DFT results

Task: estimate the r2SCAN meta-GGA result for an O atom (bonded to 2 In and 1 Ga; 2.93 Å from the defect) at an O vacancy (charge 0; the missing O was bonded to 2 In and 2 Ga; nearest metals In at 1.6 Å, Ga at 2.0 Å, Ga at 2.4 Å, In at 2.6 Å and Zn at 2.9 Å) in InGaZnO4 in the amorphous phase (remark: such values missed their lab check; a learned potential made the glass).
Answer: quadrupole coupling C_Q of ¹⁷O 4.18 MHz and field-gradient asymmetry η 0.50

Q: What does LAK give for Mo on Hf's site in a stack of monoclinic HfO2(010) between Mo(110) electrodes with 5.6 more O per nm² (site in the monoclinic-phase HfO2 film with 7 O bonds, 3.2 Å from the electrode's outermost plane at interface 1, 9.4×10¹³ cm⁻²) (remark: one site in one model; only its sign was checked against measurements)?
A: The shift of the electron barrier (positive if the effective work function rises) is 0.04 eV.

Q: What does B3LYP-D4/C-PCM with 12 explicit outer waters give for Al(C2H5NO2)(OH)(H2O)4²⁺ (aq) (octahedral, singlet, ligand bound by 1 carboxyl O, protonated at amine N; ligand, in any protonation state: glycinate)?
A: The mean bond length from Al to the ligand's carboxyl O is 1.905 Å, the mean bond length from Al to hydroxide is 1.827 Å, the mean bond length from Al to water is 1.936 Å, the number of hydrogen bonds donated to the outer waters is 10 and the number of hydrogen bonds accepted from the outer waters is 3.

Task: estimate the harmonic transition-state theory on RPBE//rev-vdW-DF2 result for the reaction Rh(C2H4)2(Cp)* → Rh(C2H4)2* + (Cp)* on Si-terminated MnP-type RhSi(011) (axes b < a < c) (remark: DFT didn't follow the whole path; the saddle is mainly another motion than the bond's breaking; the reactant is unbound in this method, so this means little).
Answer: log10 of the forward rate constant in s⁻¹ (200 °C) 5.4, log10 of the forward rate constant in s⁻¹ (300 °C) 6.8 and log10 of the forward rate constant in s⁻¹ (400 °C) 7.8

Q: What does transition-state theory on optB88-vdW//r2SCAN+rVV10 give for bis(ethylcyclopentadienyl)ruthenium adsorbed on a full inhibitor layer of ethanethiol (bound by EtSH → C2H5S* + ½ H2; 6.1 per nm²), less one molecule per cell, on bare (111) face of copper (1.48 nm² of surface per supercell) (remark: not checked against measurements; with estimated vibrations)?
A: The Arrhenius activation energy of molecular desorption (250 °C) is 0.89 eV, the log10 of the rate constant of molecular desorption in s⁻¹ (150 °C) is 7.6, the log10 of the rate constant of molecular desorption in s⁻¹ (250 °C) is 9.6 and the log10 of the rate constant of molecular desorption in s⁻¹ (350 °C) is 11.0.

Task: estimate the B2GP-PLYP-D3(BJ)//ωB97X-D3(BJ) result for the gas-phase dissociative electron attachment e⁻ + HfCl4(SMe2) → HfCl3(SMe2) + Cl⁻ (remark: not checked against measurements).
Answer: thermochemical threshold energy at 0 K 1.69 eV

Q: What does HSE06-D3(BJ)//r2SCAN+rVV10 give for the reaction O-H* + Hf(NMe2)4 → O-Hf(NMe2)3* + HNMe2 (Hf(NMe2)4 = tetrakis(dimethylamido)hafnium) at a full inhibitor layer of aniline (bound by aniline + OH* → C6H6N* + H2O; 2.3 per nm²) on hydroxylated m-ZrO2(-111) slab carrying 4.5 bridging OH per nm² (1.33 nm² of surface per supercell) (remark: not checked against measurements; the top may be a constrained point on the way into the layer)?
A: The transition-state energy (relative to the separated reactants) is -0.80 eV and the shift of the transition-state energy by the inhibitor (inhibited less uninhibited surface, each at its best site) is 1.91 eV.

Q: What does ωB97M-V//r2SCAN+rVV10 give for the reaction Mg* + 2 F* + TMEDA(g) → Mg vacancy + MgF2(TMEDA)(g) (TMEDA = tetramethylethylenediamine) at a top Mg atom (originally bonded to 5 F) on MgF2(110) surface (periodic surface cell, 1.58 nm² in area) (remark: not checked against measurements)?
A: The overall reaction energy per atom removed is 3.71 eV.

Task: estimate the r2SCAN+rVV10 result for polar orthorhombic (Pca21) Hf0.5Zr0.5O2 with Ni on 9.38% of the cation sites and compensating vacancies on 4.69% of the O sites (stress-free, one quasi-random Zr15Hf14Ni3O61 cell, lowest unconstrained path found for polarization reversal in 32 formula units).
Answer: volume per cation site (at the transition state) 33.28 Å³ and calculated band gap (at the transition state) 2.2 eV

Task: estimate the r2SCAN + T-matrix and Boltzmann transport result for a vacant In lattice site in zinc blende indium arsenide (F-43m) (N_defect = 1e20 cm^-3, charge state -3, free-carrier scattering omitted) (remark: this method missed its lab check on dopants that give free carriers; the defect's scattering is probably a little low; the host's gap nearly or wholly closes in this functional; a lower structure may have been missed; this charge state may not be the stable one).
Answer: mean phonon-defect scattering rate (0.5 THz) 0.67 ns⁻¹, mean phonon-defect scattering rate (1 THz) 23 ns⁻¹, mean phonon-defect scattering rate (1.5 THz) 73 ns⁻¹ and mean phonon-defect scattering rate (2 THz) 110 ns⁻¹

Task: estimate the harmonic transition-state theory on r2SCAN+rVV10//rev-vdW-DF2 result for the reaction EtCpH* → (EtCp)* + H* on Si-terminated NiSi2(111) (EtCpH: 1-ethylcyclopentadiene) (remark: the same calculation in rev-vdW-DF2 missed its lab check on barriers).
Answer: log10 of the forward rate constant in s⁻¹ (200 °C) 4.0, log10 of the forward rate constant in s⁻¹ (300 °C) 5.8, log10 of the forward rate constant in s⁻¹ (400 °C) 7.1, log10 of the backward rate constant in s⁻¹ (300 °C, per site at unit coverages) 5.2 and log10 of the reaction probability per collision from the gas (300 °C) -0.1

Q: What does RPBE//rev-vdW-DF2 give for the reaction CH3CH2CH3* → CH3CH2CH2* + H* on Mo/Si-terminated tetragonal MoSi2(110)?
A: The energy of the transition state relative to the gas-phase reactant is 1.37 eV.

Q: What does scalar-relativistic r2SCAN give for a neutral I atom interacting with a neutral Ba atom in vacuum (lowest-lying state found, taken as positive with the positive pole at Ba)?
A: The dipole moment (2.4 Å apart) is 3.33 D and the dipole moment (2.6 Å apart) is 3.79 D.

Q: What does RPBE ΔSCF on r2SCAN+rVV10 geometries give for a surface Ni atom (bonded to 5 Si, and to Ta of the adsorbate; level with the adsorbate-free surface's top heavy atom) beside intact adsorbed TaCl5 on clean NiSi(010) slab (Miller indices referred to the Pnma cell with b shortest) (areal coverage of 0.89 per square nanometer) (remark: its lab check passed, but had no case like this; the thin slab distorts; the surface is metastable, as it has a lower form; its calibration, in a metal, may not carry over; at best metastable, as a reacted form is lower)?
A: The core-level Ni 2p3/2 binding energy (from the Fermi level, calibrated to one measured line) is 853.53 eV.

Task: estimate the r2SCAN + Boltzmann transport with electron-phonon scattering result for L12 Al3Zr (Pm-3m) (remark: this method missed its lab check).
Answer: phonon-limited resistivity at 295 K 9.82 μΩ cm and electron mean free path at 295 K, as ρλ over the phonon-limited resistivity 9.90 nm

Task: estimate the r2SCAN meta-GGA result for oxygen interstitial (O_i) in amorphous In-Ga oxide with In:Ga = 3:1 (charge -2, as an oxide ion, with O bonded to Ga at 1.97 Å, In at 2.18 Å, In at 2.21 Å, In at 2.63 Å) (remark: a learned potential made the glass).
Answer: highest harmonic wavenumber of the defect's atoms, with the host held 498 cm-1 and Bader charge of that O -1.31 e

Q: What does r2SCAN with HSE06 band edges give for P on N's site in YAl3N4 (Cm) (an ordered alloy, on the 2a site with 4 Al neighbours at a mean 2.02 Å, with chemical potentials relative to the elements of 0 eV for P and 0 eV for N) (remark: not converged with the cell's size; not checked against measurements)?
A: The formation energy with Fermi level at valence band top (charge -1) is 5.25 eV.

Q: What does HSE06 ΔSCF on r2SCAN+rVV10 geometries give for an O atom (in C4H8O; bonded to C, and to Si of the surface; accepting an H bond from O) of reacted butanal (inserted into a surface Si-O bond) on amorphous SiO2 with 4.1 OH groups/nm² (areal coverage of 0.69 per square nanometer) (remark: not checked against measurements; one small patch, and a learned potential made the glass; the surface is metastable, as it has a lower form; other products may be lower)?
A: The core-level O 1s binding-energy shift (relative to O bonded to C in gaseous butanal) is 0.25 eV.

Task: estimate the r2SCAN on r2SCAN+rVV10 geometries result for the reaction Si-N + NH3 → Si-NH2 + H-N of one molecule with one Si-N bond in Si2N2O glass (one bond chosen for a low-lying TS, d(Si–N) = 1.79 Å, ∠Si–N–Si = 93° and 156° from this bond, 4 N on the attacked Si, 3 Si on the leaving N) (remark: the same calculation in r2SCAN+rVV10 missed its lab check on reaction energies; a learned potential made the glass).
Answer: reaction energy (from the free gas and the empty glass, negative if favourable) -0.32 eV

Q: What does r2SCAN-D4/SMD//B3LYP-D4 with no outer waters give for the aqueous conversion of [MoO2Cl2(H2O)2] (distorted octahedral, singlet) to [MoO2Cl2(H2O)] (trigonal bipyramidal, singlet) (balanced by liquid water) (remark: not checked against measurements)?
A: The standard Gibbs energy change at 25 °C is 20.5 kJ/mol.

Q: What does transition-state theory on optB88-vdW//r2SCAN+rVV10 give for pentakis(dimethylamido)tantalum adsorbed on a full inhibitor layer of acetic acid (bound by AcOH → C2H3O2* + ½ H2; 7.4 per nm²), less one molecule per cell, on bare (110) face of tungsten (1.48 nm² slab cell, gas phase at 10 Pa) (remark: not checked against measurements; with estimated vibrations)?
A: The log10 of the equilibrium fractional coverage by the intact molecule, ignoring reactions (250 °C) is -9.0.

Task: estimate the r2SCAN meta-GGA result for the Ni_B defect in cubic BN (boron nitride) (F-43m).
Answer: local moment on the Ni atom (charge +1, in its PAW sphere) 1.20 μB, local moment on the Ni atom (charge 0, in its PAW sphere) 1.70 μB, local moment on the Ni atom (charge -1, in its PAW sphere) 1.38 μB and local moment on the Ni atom (charge -2, in its PAW sphere) 0.79 μB

Task: estimate the HSE06 on r2SCAN geometries result for an O atom (bonded to 2 Ga and 1 Zn; 2.68 Å from the defect) at an O vacancy holding one H (charge +1; as H on metal; the missing O was bonded to 1 In and 2 Ga; nearest metals Zn at 2.0 Å, In at 2.3 Å, Ga at 2.7 Å, Ga at 3.1 Å and Ga at 3.4 Å) in a-InGaZnO (In:Ga:Zn = 1:4:1) (remark: such values missed their lab check; a learned potential made the glass; includes a lasting rearrangement of the glass).
Answer: quadrupole coupling C_Q of ¹⁷O 6.41 MHz

Task: estimate the rev-vdW-DF2 result for ethanethiol on the clean Ru(0001) surface (intact molecule, surface coverage 0.99 nm^-2) (remark: the same calculation in r2SCAN+rVV10 missed its lab check; at best metastable, as a reacted form is lower in r2SCAN+rVV10).
Answer: adsorption energy (negative if bound) -1.72 eV

Task: estimate the HSE06 hybrid DFT result for B on Se's site in free-standing monolayer InSe (remark: such sites, shapes and spins missed their lab check).
Answer: net spin moment (charge +2) 1 μB, distance from the B atom to its nearest neighbour, In (charge +2) 2.24 Å, Bader charge of the B atom (charge +2) -0.76 e, net spin moment (charge +1) 0.0 μB, distance from the B atom to its nearest neighbour, In (charge +1) 2.21 Å and Bader charge of the B atom (charge +1) -0.77 e

Q: What does DFT (PBEsol) give for rhodium vacancy hopping in cubic Rh (rhodium metal) (Fm-3m) (path: a nearest-neighbour hop) (remark: this method missed its lab check)?
A: The lowest principal value of the saddle's elastic dipole less the ground state's orientation average (positive if it expands the crystal) is -0.4 eV, the middle principal value of the saddle's elastic dipole less the ground state's orientation average (positive if it expands the crystal) is 2.0 eV and the highest principal value of the saddle's elastic dipole less the ground state's orientation average (positive if it expands the crystal) is 14.1 eV.

Task: estimate the DFT (PBEsol) result for the band of the antisymmetric stretch of H bonded to two Si (one mode per cell) at the reacting site after the step SiH2CH3* → SiH* + CH4(g) (at two bonded surface atoms (Si-SiH2CH3 and Si-H)) on otherwise H-covered Si(110) (1.3 nm² cell) (remark: not checked against measurements; the product may have lower forms).
Answer: infrared intensity (per cell, field normal to the surface) 45 km/mol

Q: What does ωB97M-V without VV10//ωB97X-D3(BJ) give for gaseous LaMe (name: methyllanthanum) (remark: not checked against measurements)?
A: The mean static electronic polarizability is 29.4 Å³.

Q: What does DFT (PBEsol) give for the Σ51(551) symmetric tilt grain boundary with a [1-10] rotation axis in fcc Ir (remark: the same calculation in r2SCAN missed its lab check)?
A: The grain boundary energy is 1.637 J/m².

Task: estimate the r2SCAN+rVV10//rev-vdW-DF2 result for the reaction Ti(CH3)(Cp)* → Ti(CH3)* + (Cp)* on Al-terminated Al3Ti(110) (remark: this method puts whole depositions too far uphill).
Answer: reaction energy (each species adsorbed separately) 1.25 eV

Task: estimate the a collision-limit estimate on PBE0-D3(BJ) result for the gas-phase reaction Ir(allyl)(CO)3 → Ir(CO)3 + allyl (remark: not checked against measurements).
Answer: log10 of an upper bound on the high-pressure rate constant in s⁻¹ (200 °C) -8.8, log10 of an upper bound on the high-pressure rate constant in s⁻¹ (300 °C) -3.7 and log10 of an upper bound on the high-pressure rate constant in s⁻¹ (400 °C) -0.2

Q: What does r2SCAN meta-GGA give for the (010) 180° domain wall in orthorhombic Pca21 HfO2 (with the tetragonal pattern kept and the polar layers in register, under -1% biaxial strain normal to the polar axis) (remark: not checked against measurements)?
A: The wall energy is 434.2 mJ/m², the barrier for the whole wall to move one step (with oxygen staying in its cation tetrahedron) is 71.4 mJ/m² and the change in polarization across the wall (with oxygen staying in its cation tetrahedron) is 110.9 μC/cm².